First-principles data

Q: What does optB88-vdW give for SnGe3Si6 (I-4m2)?
A: The frequency of the lowest Γ-point optical mode (negative values denote imaginary frequencies) is 63.45 cm⁻¹.

Task: estimate the DFT-PBEsol result for Mg4Zn2S4TeSe (Cm) (+1.5% shear strain between [001] and [010]).
Answer: frequency of the lowest Γ-point optical mode (negative values denote imaginary frequencies) 56.95 cm⁻¹

Q: What does rev-vdW-DF2 give for TaB (Cmcm)?
A: The frequency of the lowest Γ-point optical mode (negative values denote imaginary frequencies) is 165.1 cm⁻¹.

Q: What does DFT-PBEsol give for Ag2HgGeS4 (I-4)?
A: The frequency of the lowest Γ-point optical mode (negative values denote imaginary frequencies) is 22.40 cm⁻¹.

Q: What does r2SCAN+D3(BJ) give for YHBr2 (P63/mmc) (+2.4% biaxial strain in the (0001) plane, other dimensions held)?
A: The frequency of the lowest Γ-point optical mode (negative values denote imaginary frequencies) is 16.85 cm⁻¹.

Task: estimate the DFT-PBEsol result for MgCdHg3S5 (R3m) (-1.5% biaxial strain in the (10-10) plane).
Answer: frequency of the lowest Γ-point optical mode (negative values denote imaginary frequencies) 18.49 cm⁻¹

Task: estimate the hybrid DFT (HSE06) result for thallium lead iodide (TlPbI3) (I4/mcm).
Answer: frequency of the lowest Γ-point optical mode (negative values denote imaginary frequencies) -29.91 cm⁻¹

Q: What does DFT-PBEsol give for MoRu2Zn (Fm-3m) (at 10 gigapascals)?
A: The frequency of the lowest Γ-point optical mode (negative values denote imaginary frequencies) is 164.3 cm⁻¹.

Task: estimate the DFT-PBEsol result for Ba2Sn3O8 (C2/m) (ε_biax = -1.5% in the (001) plane).
Answer: frequency of the lowest Γ-point optical mode (negative values denote imaginary frequencies) 90.57 cm⁻¹

Task: estimate the MACE-MPA-0 (machine-learned potential) result for Ca2SiO4 (Fddd).
Answer: frequency of the lowest Γ-point optical mode (negative values denote imaginary frequencies) 114.3 cm⁻¹

Task: estimate the PET-OMat-S (machine-learned potential) result for WRuIr2 (I-4m2) (using the WRuNi2 cell parameters).
Answer: frequency of the lowest Γ-point optical mode (negative values denote imaginary frequencies) 168.8 cm⁻¹

Q: What does DFT-PBEsol give for LiYS2 (I41/amd)?
A: The frequency of the lowest Γ-point optical mode (negative values denote imaginary frequencies) is 105.6 cm⁻¹, the average high-frequency dielectric constant is 6.316, the directionally averaged long-wavelength refractive index is 2.513 and the birefringence (ne − no) is -0.057.

Task: estimate the hybrid DFT (HSE06) result for MgZnSi (F-43m) (using the MgZnGa cell parameters).
Answer: frequency of the lowest Γ-point optical mode (negative values denote imaginary frequencies) 202.0 cm⁻¹

Q: What does PET-OMAD-S (machine-learned potential) give for Ca3AlN3 (P4/mmm)?
A: The frequency of the lowest Γ-point optical mode (negative values denote imaginary frequencies) is 157.1 cm⁻¹.

Q: What does PBEsol+D3 give for trichloroborane (BCl3) (P63/m) (at 1 gigapascals)?
A: The frequency of the lowest Γ-point optical mode (negative values denote imaginary frequencies) is 61.21 cm⁻¹.

Task: estimate the DFT (r2SCAN) result for FeRhNi4 (Amm2).
Answer: frequency of the lowest Γ-point optical mode (negative values denote imaginary frequencies) 141.2 cm⁻¹